{"formula": "V2ReS4Se2", "sg": "P3m1", "case": "with the lattice vectors of Ta2ReS4Se2", "xc": "HSE06+D3(BJ)", "density of states within about 0.2 eV of the Fermi level [states/eV per atom]": 0.254, "spin polarisation near the Fermi level [%]": 97.82, "largest spin moment on one atom [μB]": 1.353}
{"formula": "UPt2Ge2", "sg": "P4/nmm", "xc": "PBEsol", "density of states within about 0.2 eV of the Fermi level [states/eV per atom]": 1.889, "spin polarisation near the Fermi level [%]": 72.67, "largest spin moment on one atom [μB]": 2.079}
{"formula": "Pd2TeSe6", "sg": "P-31m", "xc": "r2SCAN", "remark": "doubtful", "density of states within about 0.2 eV of the Fermi level [states/eV per atom]": 0.401}
{"formula": "Ni2AuZn", "sg": "I4/mmm", "case": "-0.75% biaxial strain parallel to (001)", "xc": "TPSS", "remark": "doubtful: the average over energy may be far from the value at the Fermi level itself, and can even change the other way", "density of states within about 0.2 eV of the Fermi level [states/eV per atom]": 0.878}
{"formula": "Zr2BAs", "sg": "Cmcm", "xc": "HSE06", "density of states within about 0.2 eV of the Fermi level [states/eV per atom]": 0.280}
{"formula": "MnFe", "sg": "Cmmm", "case": "+2.4% biaxial strain parallel to (010)", "xc": "r2SCAN", "remark": "doubtful: it relaxed to a cell whose proportions differ from the given one's by over 8%", "density of states within about 0.2 eV of the Fermi level [states/eV per atom]": 0.686, "spin polarisation near the Fermi level [%]": -53.74, "largest spin moment on one atom [μB]": 3.695, "energy relative to the unstrained cell [meV/atom]": 6.705, "mean in-plane stress, positive in tension [GPa]": -1.091}
{"formula": "Ti5N4", "sg": "R-3m", "case": "on the lattice of Hf5N4", "xc": "PBEsol", "remark": "doubtful: a control may not isolate what it is meant to, or may not be quite as described", "density of states within about 0.2 eV of the Fermi level [states/eV per atom]": 0.669}
{"formula": "rutile VO2", "sg": "P42/mnm", "case": "+2.4% uniaxial strain along [110]", "xc": "SCAN", "density of states within about 0.2 eV of the Fermi level [states/eV per atom]": 0.459, "spin polarisation near the Fermi level [%]": 100, "largest spin moment on one atom [μB]": 1.167}
{"formula": "Ge4SiC5", "sg": "Cm", "case": "+1.5% uniaxial strain along [010]", "xc": "r2SCAN", "remark": "doubtful", "density of states within about 0.2 eV of the Fermi level [states/eV per atom]": 0.075}
{"formula": "TiCo5Al4", "sg": "P4/mmm", "xc": "r2SCAN", "remark": "doubtful", "density of states within about 0.2 eV of the Fermi level [states/eV per atom]": 0.379, "spin polarisation near the Fermi level [%]": 45.75, "largest spin moment on one atom [μB]": 0.647}
{"formula": "Gd2C", "sg": "R-3m", "case": "-1% uniaxial strain along [0001]", "xc": "PBEsol+U", "density of states within about 0.2 eV of the Fermi level [states/eV per atom]": 0.586, "mean Fermi velocity [10⁵ m/s]": 3.094, "spin polarisation near the Fermi level [%]": -4.08, "largest spin moment on one atom [μB]": 7.066}
{"formula": "W3Co2Al3", "sg": "P-62m", "case": "-1.2% biaxial strain in the (11-20) plane", "xc": "r²SCAN+SOC", "density of states within about 0.2 eV of the Fermi level [states/eV per atom]": 0.587, "energy relative to the unstrained cell [meV/atom]": 3.580, "mean in-plane stress, positive in tension [GPa]": -3.131}
{"formula": "D022 NbAl3", "case": "+2% biaxial strain parallel to (110)", "xc": "LDA", "density of states within about 0.2 eV of the Fermi level [states/eV per atom]": 0.167, "mean Fermi velocity [10⁵ m/s]": 2.894, "energy relative to the unstrained cell [meV/atom]": 12.66, "mean in-plane stress, positive in tension [GPa]": 6.435}
{"formula": "In2AlAsSb2", "sg": "F222", "xc": "r2SCAN", "density of states within about 0.2 eV of the Fermi level [states/eV per atom]": 0.386}
{"formula": "Ti5Ir", "sg": "P4/mmm", "xc": "LDA (VWN)", "density of states within about 0.2 eV of the Fermi level [states/eV per atom]": 1.293}
{"formula": "Zr3Sn", "sg": "P6_3/mmc", "xc": "HSE06", "density of states within about 0.2 eV of the Fermi level [states/eV per atom]": 0.705}
{"formula": "Fe2Sn", "sg": "P-3m1", "xc": "r2SCAN", "density of states within about 0.2 eV of the Fermi level [states/eV per atom]": 0.457, "mean Fermi velocity [10⁵ m/s]": 5.667, "spin polarisation near the Fermi level [%]": -36.92, "shear modulus (Hill average) [GPa]": 40.53, "Young's modulus (Hill average) [GPa]": 109.1, "elastic constant C11 [GPa]": 217.4}
{"formula": "BaAuSn", "sg": "P6_3/mmc", "xc": "HSE06", "density of states within about 0.2 eV of the Fermi level [states/eV per atom]": 0.998}
{"formula": "MoCo5", "sg": "Cmmm", "case": "on the lattice of FeCo5", "xc": "LDA", "density of states within about 0.2 eV of the Fermi level [states/eV per atom]": 1.472, "spin polarisation near the Fermi level [%]": -10.41, "largest spin moment on one atom [μB]": 0.889}
{"formula": "VOCl", "case": "sheet", "xc": "PBEsol", "density of states within about 0.2 eV of the Fermi level [states/eV per atom]": 0.795, "spin polarisation near the Fermi level [%]": 99.95, "largest spin moment on one atom [μB]": 1.849}
{"formula": "Ba3SiAlSn2", "sg": "Imm2", "case": "with the lattice vectors of Ba3GaAlSn2", "xc": "r2SCAN", "density of states within about 0.2 eV of the Fermi level [states/eV per atom]": 0.483, "shear modulus (Hill average) [GPa]": 21.40, "Young's modulus (Hill average) [GPa]": 52.03, "Poisson's ratio (Hill average)": 0.215, "longitudinal speed of sound in a polycrystal [km/s]": 3.542, "transverse speed of sound in a polycrystal [km/s]": 2.134}
{"formula": "Cu2Zn3Ga3", "sg": "R32", "xc": "PBEsol", "density of states within about 0.2 eV of the Fermi level [states/eV per atom]": 0.185}
{"formula": "CdZr3O", "sg": "Cmcm", "xc": "r²SCAN+D3(BJ)-ATM", "density of states within about 0.2 eV of the Fermi level [states/eV per atom]": 0.561}
{"formula": "VPt2Se3Te3", "sg": "Cm", "xc": "rev-vdW-DF2", "density of states within about 0.2 eV of the Fermi level [states/eV per atom]": 0.524, "spin polarisation near the Fermi level [%]": 56.71, "largest spin moment on one atom [μB]": 1.556}
{"formula": "Ta4Pd3Au", "sg": "Pm", "case": "-0.5% biaxial strain parallel to (100)", "xc": "r²SCAN+SOC", "density of states within about 0.2 eV of the Fermi level [states/eV per atom]": 0.658}
{"formula": "Al2Ga2Se3Te3", "sg": "P2/m", "xc": "optB88-vdW", "density of states within about 0.2 eV of the Fermi level [states/eV per atom]": 0.290}
{"formula": "Co3Pd5", "sg": "P4/mmm", "xc": "TASK", "density of states within about 0.2 eV of the Fermi level [states/eV per atom]": 0.838, "spin polarisation near the Fermi level [%]": -72.74, "largest spin moment on one atom [μB]": 2.245}
{"formula": "LaIBr", "sg": "P2_1/m", "xc": "LDA", "density of states within about 0.2 eV of the Fermi level [states/eV per atom]": 0.775}
{"formula": "MgAu5P", "sg": "P4/mmm", "xc": "r2SCAN", "density of states within about 0.2 eV of the Fermi level [states/eV per atom]": 0.336}
{"formula": "U2Co2Ga", "sg": "P4/mbm", "xc": "PBEsol+SOC", "remark": "doubtful", "density of states within about 0.2 eV of the Fermi level [states/eV per atom]": 1.861}
{"formula": "La2Pd4GaAl3", "sg": "P-4m2", "xc": "r2SCAN", "remark": "doubtful", "density of states within about 0.2 eV of the Fermi level [states/eV per atom]": 0.700}
{"formula": "TiVS3Se", "sg": "Pm", "xc": "LDA", "density of states within about 0.2 eV of the Fermi level [states/eV per atom]": 0.674, "spin polarisation near the Fermi level [%]": 23.23, "largest spin moment on one atom [μB]": 0.415}